Simulation summary

monoclinic intermetallic LaNiAl (space group C2/m, No. 12) / HSE06 / elastic Debye temperature: 300.3 K [measured: LaNiAl (phase not stated): Debye temperature 228 K (calorimetric, heat capacity)]
tetragonal Ag<sub>2</sub>SiTe<sub>4</sub>Zn (space group I-4, No. 82) / vdW-DF-C09 / elastic Debye temperature: 165.8 K
monoclinic calcium niobium oxide (Ca<sub>2</sub>NbO<sub>3</sub>) (space group C2/m, No. 12) / PET-OMat-S (machine-learned potential) / elastic Debye temperature: 551.6 K
orthorhombic intermetallic Mo<sub>2</sub>IrCu<sub>2</sub>Pt<sub>3</sub> (space group Pmm2, No. 25) / PBEsol / elastic Debye temperature: 325.5 K